Calculated properties

| formula | case | theory | remark | result |
|---|---|---|---|---|
| a-HfO2 (6.7 OH/nm²) | reaction Hf(NMe2)4 → HfC8H24N4(H)* (in which the surface's O-H bond parts, with what it took from the surface in brackets; Hf(NMe2)4 = tetrakis(dimethylamido)hafnium) at a full inhibitor layer of benzoic acid (bound by PhCOOH + OH* → C7H5O2* + H2O; 5.0 per nm²), less one molecule per cell,, lateral cell area: 1.19 nm² | HSE06-D3(BJ)//r2SCAN+rVV10 | not checked against measurements; one patch of a glass that a learned potential made | reaction energy before product desorption, relative to the separated reactants -0.18 eV |
| bare TiN(100) | trihydrido(trimethylamine)aluminium adsorbed, 1.16 nm² cell | r2SCAN+rVV10 | not checked against measurements; its electronic state is in doubt | energy change on adsorption of the intact molecule (negative if bound) -2.12 eV |